Compound	Case	Functional	Remark	Trap level Et − Ev (+1/0) [eV]	Pressure coefficient of ε(+1/0) − EV [meV/GPa]	∂(E_CBM − ε(+1/0))/∂P [meV/GPa]
4H-silicon carbide	complex of a C monovacancy and Mg substituting for Si (VC–MgSi), global-minimum configuration found for each charge state	HSE06	its two charges lie on unlike sites or axes; not checked against measurements	0.37	0	2